Mn2Ta2O7 in #12, (1 1 0) surface plane, 10.5 Å thick layer
functional: PBEsol+DMFT
remark: not the ground state
maximum long-time d-shell magnetic moment in the paramagnetic phase: 4.855 μB
maximum equal-time d-shell moment: 4.870 μB

Ti2MnFe in #225
functional: PBEsol+DMFT
maximum long-time d-shell magnetic moment in the paramagnetic phase: 0.391 μB
maximum equal-time d-shell moment: 1.908 μB

L12 Fe3Ga, Ge_Ga defect, 1-in-8 replacement
functional: PBEsol+DMFT
maximum long-time d-shell magnetic moment in the paramagnetic phase: 1.764 μB
maximum equal-time d-shell moment: 2.317 μB

Heusler MnCo2Ge, As_Co defect, As doping level: 6.25%
functional: PBEsol+DMFT
maximum long-time d-shell magnetic moment in the paramagnetic phase: 3.410 μB
maximum equal-time d-shell moment: 3.589 μB

Pt5In in #189, Co_Pt defect (next to 3 In and 9 Pt), Co doping level: 20%
functional: PBEsol+DMFT
maximum long-time d-shell magnetic moment in the paramagnetic phase: 1.748 μB
maximum equal-time d-shell moment: 1.916 μB

Cr2CoB2 in #127
functional: PBEsol+DMFT
maximum long-time d-shell magnetic moment in the paramagnetic phase: 0.544 μB
maximum equal-time d-shell moment: 1.951 μB
m*/m_band: 1.729

Pd2AgSn2 in #164
functional: PBEsol+DMFT
maximum long-time d-shell magnetic moment in the paramagnetic phase: 0.015 μB
maximum equal-time d-shell moment: 0.672 μB
m*/m_band: 1.009

NbAu4 in #166, (10-11) surface plane, 10.0 Å thick layer
functional: PBEsol+DMFT
maximum long-time d-shell magnetic moment in the paramagnetic phase: 0.097 μB
maximum equal-time d-shell moment: 1.769 μB
m*/m_band: 1.065

Pt4Ni4Ga, (100) surface slab, ~8 Å thick, indexed on the ordered crystal's axes
functional: PBEsol+DMFT
maximum long-time d-shell magnetic moment in the paramagnetic phase: 0.570 μB
maximum equal-time d-shell moment: 1.045 μB
m*/m_band: 2.001

Ti2VSn2S10 in #12, two-dimensional crystal, 1-layer slab
functional: PBEsol+DMFT
maximum long-time d-shell magnetic moment in the paramagnetic phase: 1.071 μB
maximum equal-time d-shell moment: 1.888 μB
m*/m_band: 2.806

Co2AuS4 in #141, neutral Va_Au defect, supercell size: 28 atoms
functional: PBEsol+DMFT
maximum long-time d-shell magnetic moment in the paramagnetic phase: 0.093 μB
maximum equal-time d-shell moment: 1.336 μB

Fe2B in I4/mcm, Ga substituting for B, 12.5% Ga
functional: PBEsol+DMFT
maximum long-time d-shell magnetic moment in the paramagnetic phase: 0.975 μB
maximum equal-time d-shell moment: 1.981 μB

manganese monoboride in #63, (1 0 0) surface plane, 7.3 Å thick layer
functional: PBEsol+DMFT
maximum long-time d-shell magnetic moment in the paramagnetic phase: 3.443 μB
maximum equal-time d-shell moment: 3.625 μB

WVO4 in #113
functional: PBEsol+DMFT
maximum long-time d-shell magnetic moment in the paramagnetic phase: 0.497 μB
maximum equal-time d-shell moment: 1.648 μB

CoNi3Al3 in Imm2
functional: PBEsol+DMFT
maximum long-time d-shell magnetic moment in the paramagnetic phase: 0.710 μB
maximum equal-time d-shell moment: 1.516 μB
m*/m_band: 1.865

V3Cr3Pd2 in #155
functional: PBEsol+DMFT
maximum long-time d-shell magnetic moment in the paramagnetic phase: 0.938 μB
maximum equal-time d-shell moment: 2.269 μB
m*/m_band: 1.669

Hf2FeIr2CoGa2 in #115, Al_Ga defect, Al doping level: 25%
functional: PBEsol+DMFT
maximum long-time d-shell magnetic moment in the paramagnetic phase: 0.604 μB
maximum equal-time d-shell moment: 1.685 μB

LaTiPt2Zn in #119, (1 0 0) surface plane, 4.0 Å thick layer
functional: PBEsol+DMFT
maximum long-time d-shell magnetic moment in the paramagnetic phase: 0.568 μB
maximum equal-time d-shell moment: 1.686 μB
m*/m_band: 1.340

LiFeW2O8 in #15
functional: PBEsol+DMFT
remark: not the ground state
maximum long-time d-shell magnetic moment in the paramagnetic phase: 4.669 μB
maximum equal-time d-shell moment: 4.702 μB

MnPd2Ga in I4/mmm, (100) surface, 4.0 Å film
functional: PBEsol+DMFT
maximum long-time d-shell magnetic moment in the paramagnetic phase: 4.141 μB
maximum equal-time d-shell moment: 4.197 μB

8H-SiC in P63mc, Pd substituting for Si (site 1 of 4), 3.12% Pd
functional: PBEsol+DMFT
maximum long-time d-shell magnetic moment in the paramagnetic phase: 0.140 μB
maximum equal-time d-shell moment: 0.979 μB

ScTiIrNi in #216
functional: PBEsol+DMFT
maximum long-time d-shell magnetic moment in the paramagnetic phase: 0.158 μB
maximum equal-time d-shell moment: 1.605 μB
m*/m_band: 1.244

MnFeCoPd8 in #8
functional: PBEsol+DMFT
maximum long-time d-shell magnetic moment in the paramagnetic phase: 4.035 μB
maximum equal-time d-shell moment: 4.121 μB

Ti3Au4 in #139
functional: PBEsol+DMFT
maximum long-time d-shell magnetic moment in the paramagnetic phase: 0.424 μB
maximum equal-time d-shell moment: 1.690 μB
m*/m_band: 1.332